Computed values

Calculations on a fluorine interstitial complexed with aluminum on a lattice site (F_i–Al_Ge) in Ge (germanium) (at the experimental lattice parameters, charge state -2, C_3v symmetry) with DFT (PBEsol) yield an Al-F bond distance at the defect in the 64-site cell with one k-point of 1.806 Å. Calculations on a surface Al atom (bonded to F and 4 O, and to O of the adsorbate; 1.8 Å below the adsorbate-free surface's top heavy atom) beside intact adsorbed W(CO)6 on non-crystalline Al2O3 carrying 7.2 fluorine atoms per nm² of surface (surface coverage 0.90 nm⁻²) with r2SCAN+rVV10 (remark: one small patch, and a learned potential made the glass; the surface is metastable, as it has a lower form) yield a length of the Al–F bond of 1.81 Å, an Al-O bond length (min) of 1.82 Å, a longest Al–O bond length of 2.02 Å and a length of the Al-O bond to the adsorbed species of 2.05 Å.